Simulation summary

Task: estimate the r²SCAN+rVV10 result for a NdCd(100) (Pm-3m)/magnesium carbonate (10-14) (R-3c) junction (remark: this method failed a lab check: work of separation).
Answer: work of separation W_sep 0.88 J/m2

Q: What does HSE give for P-4m2 InGaAs2(112) [zincblende (110)] on I-42d CdGeAs2(110), fit 3 (remark: not checked against measurements)?
A: The E_v(InGaAs2) - E_v(CdGeAs2) is 0.03 eV and the E_c(InGaAs2) - E_c(CdGeAs2) is 0.16 eV.

Q: What does r²SCAN+rVV10 with HSE06 band edges give for the tantalum(110)/tin diselenide monolayer contact (remark: the sheet didn't stay whole; this method failed a lab check: a barrier's change between two contacts, against spectra)?
A: The electron injection barrier is 0.625 eV and the hole injection barrier is 0.81 eV.

Q: What does r²SCAN with HSE06 band edges give for a TiAl2/3C-SiC(001) Schottky contact (remark: this method failed its lab check)?
A: The electron injection barrier is 0.34 eV and the hole injection barrier is 1.88 eV.

Q: What does r²SCAN+rVV10 with HSE06 band edges give for I-42d CuBSe2(101) on P-4m2 Ga2AsP(112) [zincblende (110)]?
A: The E_v(CuBSe2) - E_v(Ga2AsP) is 0.05 eV and the E_c(CuBSe2) - E_c(Ga2AsP) is 0.64 eV.

Task: estimate the r²SCAN with HSE06 band edges result for crystalline NbRu on a-ZrO2, interfacial oxygen 2 nm⁻² (remark: a learned potential made the glass; doubtful).
Answer: hole injection barrier 3.837 eV

Task: estimate the r²SCAN+rVV10 with HSE06 band edges result for P-3m1 HfTe2(0001) on P41212 TeO2(110) (remark: this method failed a lab check: a barrier's change between two metals on one substrate).
Answer: electron injection barrier 2.79 eV and hole injection barrier 1.33 eV

Experiment gives Ta on SiC (4H) a Schottky barrier for electrons of 1.1 eV (film, (0001) face, n-type, I-V).
Q: What does r²SCAN+rVV10 with HSE06 band edges give for Ta(110) on SiC(10−10) (4H structure)?
A: The electron injection barrier is 1.53 eV.

Q: What does r²SCAN+rVV10 with HSE06 band edges give for F-43m ZnS(100) on R-3m B6O(01-12)?
A: The E_v(ZnS) - E_v(B6O) is -0.93 eV and the E_c(ZnS) - E_c(B6O) is -0.33 eV.

Q: What does r²SCAN+rVV10 give for a zinc(0001) (P63/mmc)/ScRh3(111) (Pm-3m) junction?
A: The work of separation W_sep is 3.65 J/m2, the d_min (film–substrate) is 2.57 Å and the work function difference (Zn minus ScRh3) is 0.18 eV.

Task: estimate the r²SCAN with HSE06 band edges result for LuNi on amorphous HfO2 (remark: a learned potential made the glass; doubtful).
Answer: hole injection barrier 4.363 eV

Task: estimate the r²SCAN result for 4H-SiC covered by a-La0.9B0.1O1.5 (remark: a learned potential made the glass).
Answer: gate dielectric density 5.810 g/cm^3 and relative permittivity of the insulating film at optical frequencies 3.988

Q: What does r²SCAN give for TiB2 on InAlAs2(001)?
A: The interfacial energy per unit area (γ_int) is 2.28 J/m2.

Q: What does r²SCAN+rVV10 give for a lanthanum hexaboride (111) (Pm-3m)/holmium monotelluride (100) (Fm-3m) junction?
A: The work of separation W_sep is 1.14 J/m2, the d_min (film–substrate) is 2.43 Å and the work function difference (LaB6 minus HoTe) is 0.49 eV.

Q: What does r²SCAN+rVV10 with HSE06 band edges give for Pmn21 Cu2CdGeS4(010) on Pmn21 Cu2CdSiSe4(010)?
A: The E_v(Cu2CdGeS4) - E_v(Cu2CdSiSe4) is -0.19 eV and the E_c(Cu2CdGeS4) - E_c(Cu2CdSiSe4) is -0.06 eV.

Q: What does r²SCAN+rVV10 give for a Ta2AlC(0001) (P63/mmc)/gallium antimonide (110) (F-43m) junction (remark: this method failed a lab check: work of separation)?
A: The work of separation W_sep is 2.72 J/m2.

Q: What does r²SCAN with HSE06 band edges give for Ni2In3 on InAlAs2(110) (remark: this method failed its lab check)?
A: The electron injection barrier is 0.77 eV and the hole injection barrier is 0.59 eV.

Q: What does r²SCAN give for a ScNi/β-Ga2O3(-201) Schottky contact?
A: The interfacial energy per unit area (γ_int) is -4.54 J/m2.

Q: What does r²SCAN+rVV10 with HSE06 band edges give for the scandium(0001)/bismuth selenide monolayer contact (remark: the sheet didn't stay whole; this method failed a lab check: a barrier's change between two contacts, against spectra)?
A: The hole injection barrier is 1.344 eV.

Task: estimate the r²SCAN+rVV10 result for an indium monoselenide (0001) (P63/mmc)/zinc selenide (111)A (F-43m) junction.
Answer: work of separation W_sep 0.36 J/m2, d_min (film–substrate) 2.95 Å and interfacial dipole shift -0.50 eV

Q: What does r²SCAN give for TaAl3 on N-terminated diamond(001)?
A: The interfacial energy per unit area (γ_int) is 2.10 J/m2.

Q: What does r²SCAN+rVV10 give for TiN(001) on ZrN(110) (rock salt structure)?
A: The work of separation W_sep is 2.08 J/m2, the metal–substrate work of adhesion W_a (not exceeding 2σ_metal) is 2.08 J/m2, the angle of contact is 80 degrees and the metal–substrate distance is 2.29 Å.

Task: estimate the r²SCAN with HSE06 band edges result for a LaPt2/β-Ga2O3(100) Schottky contact (remark: this method failed its lab check).
Answer: electron injection barrier 0.19 eV and hole injection barrier 4.00 eV

Q: What does r²SCAN+rVV10 with HSE06 band edges give for AuSn4(001) (Ccce)/rubidium selenide (111) (Fm-3m) (remark: this method failed a lab check: a barrier's change between two metals on one substrate)?
A: The electron injection barrier is 1.02 eV and the hole injection barrier is 1.61 eV.